bcc Fe (Im-3m, cubic) | PBE+D3 | elastic constant C33: 309 GPa | elastic constant C44: 123 GPa | elastic constant C66: 123 GPa [experimental value: C44 = 118 GPa (cubic, single crystal, 298 K, adiabatic)]
C (Fd-3m, cubic) | r²SCAN | elastic constant C33: 1116 GPa | elastic constant C44: 590 GPa | elastic constant C66: 590 GPa [experimental value: C44 = 574 GPa (diamond, single crystal, 300 K, inelastic X-ray scattering)]